Computed values

## Pd2Si (space group P-62m), vacancy-mediated platinum diffusion, on the Pd sublattice, in a pair with one Pd vacancy
RPBE on r2SCAN geometries results
remark: the same calculation in r2SCAN missed its lab check
activation energy of diffusion at a fixed vacancy concentration: 0.88 eV